First-principles data

formula  system  theory  remark  result
Ge vacancy near the SiO2/Ge(001) interface  0.8 Å into the Ge from interface 1, at a site bonded to 2 Ge + 2 O, Fermi level at the VBM of Ge, against Ge  hybrid DFT (HSE06)  one site in one model; includes a wider rearrangement of the stack; the carrier is trapped on other atoms nearby; not converged with the cell's size; not checked against measurements  E_form(q = -1) 2.67 eV
MoO2F2* → MoOF2* + O* on Mo(110) precovered with 10.7 NH/nm²  surface cell area 1.12 nm²  RPBE//rev-vdW-DF2  the barrier may be too high, as the path starts above the reactants' lowest state; the saddle has no imaginary mode on a rigid slab; the layer rearranges into a higher form than its reference, and a lower one may exist; the clean surface was searched harder than the layer; the saddle is mainly another motion than the bond's breaking  ΔΔE_TS (covered − clean, each vs. gas phase) 2.19 eV
non-crystalline In–Ga–Zn oxide with [In]:[Ga]:[Zn] = 10:1:1  O atom (bonded to 2 In and 1 Ga; 2.87 Å from the defect) at interstitial H (charge -1; as H on metal; nearest metals In at 1.9 Å, In at 2.2 Å, Ga at 2.9 Å, Zn at 2.9 Å and In at 3.1 Å)  LAK on r2SCAN geometries  such values missed their lab check; a learned potential made the glass; usually not the lowest form at this charge  ¹⁷O C_Q 4.91 MHz
α-cristobalite SiO2(101) surface with 4.9 single silanol groups per nm²  band of the umbrella of CH3 bonded to C (mixed with the bend of CH bonded to two C and Ru; C-C stretch of CH bonded to two C and Ru; 2 modes per cell) at the reacting site before the step O-Ru(EtCp)* + N2H4 → O-Ru(NHNH2)* + EtCpH (earlier: Ru(EtCp)(dmpd) binds at O-H and loses dmpd as Hdmpd; dmpd = 2,4-dimethylpentadienyl), cell area 1.6 nm²  DFT (PBEsol)  such values missed their lab check in r2SCAN+rVV10; another conformer than in r2SCAN+rVV10  harmonic vibrational frequency (intensity-weighted average) 1355 cm-1